First-principles data

Compound & Space group & Case & Method & Remark & Result \\
\hline
osmium monosilicide (OsSi) & No. 221 & point defect V$_{\mathrm{Os}}$ & PBEsol + transition-state theory with r2SCAN vibrations & the same calculation in r2SCAN missed its lab check on diffusion in compounds; an unusually small prefactor, for which the harmonic approximation is untested & log₁₀ of the defect's own diffusivity (cm²/s, not multiplied by defect concentration) at 300 °C -42.2 \\
Si(001)-(2×1) slab with the remaining surface sites passivated by hydrogen & - & band of the Ge-Si stretch of SiH3 bonded to Ge (one mode per cell) at the reacting site after the step SiH3CH3(g) → SiH3* + CH3* (at the two atoms of one dimer (bare Ge and bare Ge)), 2.4 nm² cell & DFT (PBEsol) & the product may have lower forms & average length of the stretching bonds 2.374 angstrom \\
gaseous borazine & - & - & B2GP-PLYP-D3(BJ)//ωB97X-D3(BJ) & - & vertical IP 10.29 eV; adiabatic ionization potential 9.92 eV \\
amorphous InGaZnO$_{4}$ quenched at 270 K/ps & - & In atom (bonded to 5 O at 2.04 to 2.22 Å), defect-free, quenched sample 1 & r2SCAN meta-GGA & such values missed their lab check, which had only other elements; a learned potential made the glass & quadrupole coupling constant C_Q of ¹¹⁵In -215 MHz; asymmetry parameter η of the electric field gradient tensor 0.30 \\
ordered Hf$_{0.5}$Zr$_{0.5}$O$_{2}$ & No. 7 & point defect Ga$_{\mathrm{Hf}}$, polar orthorhombic phase, Hf and Zr in alternate (001) planes, charge +1, spin 1, about C1 symmetry, nucleus: O with 1 Ga at 1.95 Å and 2 Zr at 2.05 to 2.20 Å, 2.73 Å from the atom with the most spin & r2SCAN on HSE06 geometries & a lower, rearranged state exists & C$_{Q}$(¹⁷O) -3.05 MHz; Voronoi atomic spin population ρ 0.055 electrons \\
W (110), bare & - & reaction [C5H14NSi]* + Ru(EtCp)2 → EtCp* + [C5H14NSi]Ru(EtCp)* (Ru(EtCp)2 = bis(ethylcyclopentadienyl)ruthenium) at a full inhibitor layer of (dimethylamino)trimethylsilane (bound by SiMe3(NMe2) → SiC5H14N* + ½ H2; 2.0 per nm²), 1.48 nm² cell, gas at 10 Pa & transition-state theory on optB88-vdW//r2SCAN+rVV10 & not checked against measurements; from a constrained structure, not a true saddle; the final products' energy is unknown; with estimated vibrations & common logarithm of the net per-site reaction rate in s⁻¹ at 150 °C, competition from other reactions ignored -51.4; common logarithm of the net per-site reaction rate in s⁻¹ at 250 °C, competition from other reactions ignored -41.9; common logarithm of the net per-site reaction rate in s⁻¹ at 350 °C, competition from other reactions ignored -35.5 \\
Ga$_{2}$O$_{3}$ in the amorphous phase & - & Ga atom (bonded to 5 O; 3.90 Å from the defect) at an O vacancy (charge 0; the missing O was bonded to 2 Ga; nearest metals Ga at 1.3 Å, Ga at 1.6 Å, Ga at 3.0 Å, Ga at 3.5 Å and Ga at 3.7 Å) & LAK on r2SCAN geometries & such values missed their lab check; a learned potential made the glass; includes a lasting rearrangement of the glass & C_Q(⁷¹Ga) -19.1 MHz \\
amorphous In-Ga-Zn oxide (In:Ga:Zn = 5:1:3) & - & O atom (bonded to 3 In and 1 Zn; 3.60 Å from the defect) at interstitial H (charge -1; as a hydroxyl; nearest metals Zn at 2.6 Å, In at 2.6 Å, Zn at 3.0 Å, In at 3.0 Å and In at 3.2 Å) & LAK on r2SCAN geometries & such values missed their lab check; a learned potential made the glass; it may ionize in a larger cell; metals trap two of the electrons, and in HSE06 such forms are almost never as stable as charge +1; includes a lasting rearrangement of the glass & oxygen-17 quadrupolar coupling C_Q 2.39 MHz \\
hydrogenated a-C containing 36 atom % H (C$_{96}$H$_{54}$ supercell) & - & reaction C=C + HF → C(F)-CH of one molecule with one C=C bond, at one 1.35 Å bond picked for a low transition state, with the attacked C bonded to 3 C, and the double bond's other C to 3 C at angles of 109° and 115° to the bond & r2SCAN on r2SCAN+rVV10 geometries & barely checked against measurements; the glass is a bond-switching model; probably about 0.2 eV too low, to judge by coupled cluster on molecules & E(TS) − E(free molecule) − E(empty glass) 0.78 eV; E$_{TS}$ − E(lowest state of the molecule beside the bond) 1.06 eV \\
gaseous InF3(OMe2) & - & name: (dimethyl ether)trifluoroindium & r2SCAN-D4//ωB97X-D3(BJ) & not checked against measurements & vertical IP 11.19 eV; adiabatic ionization energy (cation is a weakly bound complex of fragments) 10.07 eV; EA_vert 0.35 eV; adiabatic electron affinity EA_ad (anion fragments into a weakly bound complex) 1.69 eV; VDE of the anion (dissociated into weakly bound fragments) 3.78 eV \\
the reaction NHN* → NH* + N* on Rh(211) & - & - & rev-vdW-DF2 & this method missed its lab check & activation energy from the adsorbed reactant 0.48 eV \\
fcc Ir & Fm-3m & Li on Ir's site & DFT (PBEsol) & this method missed its lab check & formation energy change ΔE$_{form}$ for a -1.5% hydrostatic change in cell volume -103 meV; formation energy change ΔE$_{form}$ for a +1.5% hydrostatic change in cell volume 86 meV; ΔE$_{f}$ at -2% biaxial strain in the (111) plane -258 meV; ΔE$_{f}$ at +2% biaxial strain in the (111) plane 126 meV; ΔE$_{f}$ at -1% strain under uniaxial stress along [100] -33 meV; ΔE$_{f}$ at +1% strain under uniaxial stress along [100] 22 meV \\